Calculated properties

When TaNbS$_{5}$ in Pm is calculated with r²SCAN, the mean radius of the first coordination shell around the sulfur site is 2.410 Å. We ran PBEsol on InLiS in C2/m and found that its mean radius of the first coordination shell around the sulfur site is 2.361 Å.